Calculated properties

Cu3Pt2Co (Pmmm) | EAM (force field) | lowest ω_opt(Γ) (< 0 if imaginary) 50.25 cm⁻¹
BiKN2 (Fd-3m) | PET-OMAD-S (machine-learned potential) | lowest ω_opt(Γ) (< 0 if imaginary) -234.7 cm⁻¹
CuCoNiIr (P3m1) | SevenNet-l3i5 (machine-learned potential) | lowest ω_opt(Γ) (< 0 if imaginary) 60.76 cm⁻¹
GaIn3P4 (Amm2), +1.5% equibiaxial strain in (001) | GGA-PBEsol | lowest ω_opt(Γ) (< 0 if imaginary) 53.33 cm⁻¹
Ta13Cu3 (Amm2) | PET-MAD-S 1.6 (machine-learned potential) | lowest ω_opt(Γ) (< 0 if imaginary) 66.32 cm⁻¹
hcp Ni, under biaxial strain of -3% in the (10-10) plane, other dimensions fixed | MEAM (force field) | lowest ω_opt(Γ) (< 0 if imaginary) 175.7 cm⁻¹
Y4AgZn (P4/mmm) | MACE-MPA-0 (machine-learned potential) | lowest ω_opt(Γ) (< 0 if imaginary) 55.94 cm⁻¹
Zn3BeS4 (P-43m) | PET-MAD-S 1.6 (machine-learned potential) | lowest ω_opt(Γ) (< 0 if imaginary) 98.51 cm⁻¹
InCuSiTe4 (I-4) | MACE-MPA-0 (machine-learned potential) | lowest ω_opt(Γ) (< 0 if imaginary) 52.06 cm⁻¹
SmLa2O4Cl (P4/mmm) | SevenNet-l3i5 (machine-learned potential) | lowest ω_opt(Γ) (< 0 if imaginary) -51.69 cm⁻¹
Bi2MgBa (I4/mmm) | GGA-PBEsol | lowest ω_opt(Γ) (< 0 if imaginary) -49.76 cm⁻¹
Ni4PdCo3 (Cm) | PET-OMat-S (machine-learned potential) | lowest ω_opt(Γ) (< 0 if imaginary) 91.11 cm⁻¹
Zn3CaO4 (Cm) | GGA-PBEsol | lowest ω_opt(Γ) (< 0 if imaginary) 85.51 cm⁻¹
Sn5Zn2Se3Te4 (Imm2) | PET-MAD-S 1.6 (machine-learned potential) | lowest ω_opt(Γ) (< 0 if imaginary) -121.2 cm⁻¹
PbCdNa2O4 (P2/m) | MACE-MPA-0 (machine-learned potential) | lowest ω_opt(Γ) (< 0 if imaginary) 60.57 cm⁻¹
AcLi3As2 (P-3m1) | SevenNet-l3i5 (machine-learned potential) | lowest ω_opt(Γ) (< 0 if imaginary) 82.07 cm⁻¹
Co3Re (P6_3/mmc) | GGA-PBEsol | lowest ω_opt(Γ) (< 0 if imaginary) 121.1 cm⁻¹
Ni2RhIrMo4 (P4/mmm) | PET-OMat-S (machine-learned potential) | lowest ω_opt(Γ) (< 0 if imaginary) 117.5 cm⁻¹
La2AsTe (Cmme) | PET-MAD-S 1.6 (machine-learned potential) | lowest ω_opt(Γ) (< 0 if imaginary) 49.16 cm⁻¹
Ti2TaPb3O9 (P-3m1) | MACE-MPA-0 (machine-learned potential) | lowest ω_opt(Γ) (< 0 if imaginary) -75.26 cm⁻¹
Eu2O2Te (P-3m1) | MACE-MPA-0 (machine-learned potential) | lowest ω_opt(Γ) (< 0 if imaginary) 60.28 cm⁻¹
NaCs2P (P6_3/mmc) | GGA-PBEsol | lowest ω_opt(Γ) (< 0 if imaginary) 23.65 cm⁻¹
Mn2IrN (P-6m2) | SevenNet-0 (machine-learned potential) | lowest ω_opt(Γ) (< 0 if imaginary) 55.40 cm⁻¹
HgCd3SeTe3 (P3m1) | PET-OMat-S (machine-learned potential) | lowest ω_opt(Γ) (< 0 if imaginary) 20.73 cm⁻¹
AlSe, freestanding sheet, in-plane ε_xx = ε_yy = +1% | rev-vdW-DF2 | lowest ω_opt(Γ) (< 0 if imaginary) 60.07 cm⁻¹
AlCuRu2 (P4/mmm) | DFT-LDA | lowest ω_opt(Γ) (< 0 if imaginary) 51.98 cm⁻¹
TaAlBa2O6 (Fm-3m) | MACE-MPA-0+D3(BJ) (machine-learned potential) | lowest ω_opt(Γ) (< 0 if imaginary) 137.0 cm⁻¹
C10H14O4Pt (P-1), at 6 GPa | rVV10 | lowest ω_opt(Γ) (< 0 if imaginary) 66.82 cm⁻¹
PbSbAsO6 (P312) | GGA-PBEsol | lowest ω_opt(Γ) (< 0 if imaginary) 80.56 cm⁻¹ | average high-frequency dielectric constant 4.569 | long-wavelength refractive index n_∞ averaged over polarisation directions 2.137 | birefringence Δn (n_e − n_o) -0.031
Ge3Si6C (Imm2) | PET-OMAD-S (machine-learned potential) | lowest ω_opt(Γ) (< 0 if imaginary) 75.17 cm⁻¹
C4H12I4N2 (P-1), at 4 GPa | r²SCAN | lowest ω_opt(Γ) (< 0 if imaginary) 49.20 cm⁻¹ | average high-frequency dielectric constant 4.814 | long-wavelength refractive index n_∞ averaged over polarisation directions 2.194
Ge3Si8C (P3m1) | MACE-MPA-0 (machine-learned potential) | lowest ω_opt(Γ) (< 0 if imaginary) 52.56 cm⁻¹